{"compound": "Ru₃Te₈", "space_group": "No. 148", "system": "neutral interstitial Ru (Ruᵢ), 33-atom host supercell, Ru-rich regime", "method": "vdW-DF2", "remark": "doubtful: it includes the strain energy of another functional's geometry", "formation energy E_f [eV]": -1.11}
{"compound": "SrAg₆As₂", "space_group": "No. 123", "system": "neutral vacancy on the As sublattice (V_{As}), 36-site supercell, all Δμ = 0 relative to the elemental phases", "method": "PBEsol", "formation energy E_f [eV]": 0.81}
{"compound": "Na₂AcYSe₄", "space_group": "No. 10", "system": "neutral vacancy on the Ac sublattice (V_{Ac}), 32-site supercell, all Δμ = 0 relative to the elemental phases", "method": "LDA", "remark": "doubtful: it includes the strain energy of another functional's geometry", "formation energy E_f [eV]": 8.86}
{"compound": "Zr₄Ag", "space_group": "No. 139", "system": "neutral interstitial C (Cᵢ), 25-atom host supercell, Zr-rich regime", "method": "r²SCAN", "formation energy E_f [eV]": -1.64}